First-principles data

compound & case & functional & remark & result \\
\hline
atomic O on the Ru(10-11) surface & the most weakly bound atom of an adsorbed layer of 10.6 O atoms/nm² (7 per cell), with the others left on the surface, most stable site & rev-vdW-DF2 & - & height of O above the clean surface's top atoms 1.03 Å; distance from O to the nearest Ru 2.04 Å; distance from O to the nearest other O of the layer 2.96 Å; Bader charge of O -0.79 e \\
O occupying an interstitial site under the Ni-terminated (100) surface of delta-Ni$_{2}$Si & axis order b < a < c, 1.9 nm⁻² of O, most stable site (depth 2.15–4.3 Å) & rev-vdW-DF2 & - & height of O above the clean surface's top atoms -4.43 Å; distance from O to the nearest Si 1.77 Å; distance from O to the nearest Ni 2.03 Å; Bader charge of O -1.52 e \\
interstitial O atom beneath the IrSi(011) surface with Si termination & b shortest, c longest (b < a < c), O layer of 10.2 nm⁻², 8 per cell, least tightly bound atom in the most stable site at depth ≤ 2.15 Å, with the others still on the surface & rev-vdW-DF2 & the layer reconstructs the surface, and other reconstructions may be lower; a whole plane shifted sideways, so it may depend on the slab's size & height of O above the clean surface's top atoms -0.09 Å; distance from O to the nearest Si 1.69 Å; distance from O to the nearest other O of the layer 2.35 Å; Bader charge of O -1.50 e \\